Task: estimate the r²SCAN+SOC result for holes in chalcopyrite MgSiP2 (I-42d).
Answer: thermopower at 900 K for a doping level of 1e+18 cm⁻³ 752 uV/K, thermopower at 900 K for a doping level of 1e+19 cm⁻³ 555 uV/K, thermopower at 900 K for a doping level of 1e+20 cm⁻³ 361 uV/K and thermopower at 900 K for a doping level of 1e+21 cm⁻³ 183 uV/K

Task: estimate the HSE06+SOC result for electron transport in trigonal SrCa2N2 (P-3m1).
Answer: thermopower at 900 K for a doping level of 1e+18 cm⁻³ -536 uV/K, thermopower at 900 K for a doping level of 1e+19 cm⁻³ -345 uV/K, thermopower at 900 K for a doping level of 1e+20 cm⁻³ -205 uV/K and thermopower at 900 K for a doping level of 1e+21 cm⁻³ -138 uV/K

Task: estimate the r²SCAN+SOC result for electron transport in monoclinic Cd3Se2S (Cc).
Answer: thermopower at 900 K for a doping level of 1e+18 cm⁻³ -371 uV/K, thermopower at 900 K for a doping level of 1e+19 cm⁻³ -187 uV/K and thermopower at 900 K for a doping level of 1e+20 cm⁻³ -66 uV/K

Q: What does r²SCAN+SOC give for electron transport in monoclinic KSbP2S6 (P21)?
A: The thermopower at 900 K for a doping level of 1e+18 cm⁻³ is -736 uV/K, the thermopower at 900 K for a doping level of 1e+19 cm⁻³ is -537 uV/K, the thermopower at 900 K for a doping level of 1e+20 cm⁻³ is -338 uV/K and the thermopower at 900 K for a doping level of 1e+21 cm⁻³ is -135 uV/K.

Task: estimate the HSE06+SOC result for electron transport in orthorhombic Bi3InO7 (C2221).
Answer: thermopower at 900 K for a doping level of 1e+18 cm⁻³ -41 uV/K, thermopower at 900 K for a doping level of 1e+19 cm⁻³ -54 uV/K, thermopower at 900 K for a doping level of 1e+20 cm⁻³ -155 uV/K and thermopower at 900 K for a doping level of 1e+21 cm⁻³ -162 uV/K

Q: What does HSE06+SOC give for holes in SnS (P-1)?
A: The thermopower at 900 K for a doping level of 1e+18 cm⁻³ is 578 uV/K, the thermopower at 900 K for a doping level of 1e+19 cm⁻³ is 400 uV/K, the thermopower at 900 K for a doping level of 1e+20 cm⁻³ is 215 uV/K and the thermopower at 900 K for a doping level of 1e+21 cm⁻³ is 78 uV/K.

Task: estimate the HSE06+SOC result for electron transport in orthorhombic Sr(OH)2 (strontium hydroxide) (Pnma).
Answer: thermopower at 900 K for a doping level of 1e+18 cm⁻³ -538 uV/K, thermopower at 900 K for a doping level of 1e+19 cm⁻³ -342 uV/K and thermopower at 900 K for a doping level of 1e+20 cm⁻³ -159 uV/K

Q: What does r²SCAN+SOC give for holes in hexagonal CsSmS2 (P63/mmc)?
A: The thermopower at 900 K for a doping level of 1e+18 cm⁻³ is 766 uV/K, the thermopower at 900 K for a doping level of 1e+19 cm⁻³ is 568 uV/K, the thermopower at 900 K for a doping level of 1e+20 cm⁻³ is 372 uV/K and the thermopower at 900 K for a doping level of 1e+21 cm⁻³ is 196 uV/K.